Calculations on the (100) facet of strontium silver cobalt arsenide SrAgCoAs$_{2}$ (P4/nmm, No. 129) (film thickness 6.5 Å) with vdW-DF-C09 yield a density of states within about 0.2 eV of the Fermi energy of 0.592 states/eV per atom. With GGA-PBE, we obtain for Na replacing Sr (NaSr) in lead strontium titanium oxide PbSrTi$_{2}$O$_{6}$ (P4mm, No. 99) (1 of 4 replaced) a substitution energy E$_{sub}$ of 4.15 eV. With r2SCAN meta-GGA, we obtain for the (100) surface of ZrTiGe2Si2 (C2) (8.7 Å film) a mean nearest-neighbour distance of 2.567 angstrom, a geometric slab thickness excluding atomic radii of 6.772 angstrom and a shortest interatomic distance of 2.477 angstrom. With r2SCAN+D3(BJ), we obtain for the (110) surface of zinc-blende BP (F-43m) (6.4 Å film) an ionisation energy of 5.98 eV. Calculations on the (11-20) facet of bismuth antimonide BiSb (R3m, No. 160) (film thickness 6.7 Å) with SevenNet-l3i5 (machine-learned potential) yield a γ$_{surf}$ of 0.40 J m-2. With PBE+D3(BJ), we obtain for TaWS$_{2}$Se$_{2}$ (P3m1, No. 156) a density of states within about 0.4 eV of the Fermi energy of 0.352 states/eV per atom. Calculations on Bi replacing Se (BiSe) (site 1 of 3) in ordered InSe$_{0.75}$S$_{0.25}$ (P3m1, No. 156) (1 of 12 replaced) with r2SCAN+D3(BJ) yield a total magnetization of the cell of 0.981 μ_B and a highest spin magnetic moment among all atomic sites of 0.247 μ_B. Calculations on Sc$_{3}$B$_{2}$Al$_{3}$N$_{8}$ (Pm, No. 6) with DFT-LDA yield a hole effective mass m$_{h}$* harmonically averaged over directions of 1.440 m0. Calculations on the titanium cobalt germanide TiCoGe (P-62m, No. 189) with MACE-MPA-0 (machine-learned potential) yield a volume of 13.8 Å³ per atom. With PBE+D3, we obtain for a 2D slab of Bi$_{2}$Sb$_{2}$Se$_{3}$STe$_{2}$ (Pm, No. 6) (1L) (remark: doubtful) an ionisation energy of 5.63 eV. Calculations on Li replacing Zn (LiZn) in ordered Mg$_{0.8}$Zn$_{0.2}$O (R-3m, No. 166) (1 of 4 replaced) with GGA-PBEsol yield a substitution energy E$_{sub}$ of 0.32 eV. Calculations on a 2D slab of titanium tin sulfide TiSn$_{2}$S$_{6}$ (C2/m, No. 12) (1L) with PBE+D3(BJ) yield an electron affinity χ of 5.79 eV. With HSE06@PBE, we obtain for a 2D slab of ordered Bi$_{2}$S$_{1.5}$Se$_{1.5}$ (C2/m, No. 12) (1L) a calculated electronic band gap of 1.47 eV. With PET-MAD-S 1.6 (machine-learned potential), we obtain for the barium scandium sulfide Ba$_{3}$Sc$_{2}$S$_{6}$ (I4/mmm, No. 139) a volume of 27.8 Å³ per atom. With DFT-LDA, we obtain for a nanosheet of rhombohedral GeBiSbTe₄ (R3m, no. 160) (thickness of 2 layers) (remark: doubtful) a work function of 4.23 eV. Calculations on Cd replacing Ga (CdGa) (next to 1 Ga and 3 S) in ordered GaSe$_{0.5}$S$_{0.5}$ (R3m, No. 160) (25% Cd-doped) with r2SCAN+rVV10 (remark: doubtful) yield a total magnetization of the cell of 0.267 μ_B and a highest spin magnetic moment among all atomic sites of 0.091 μ_B.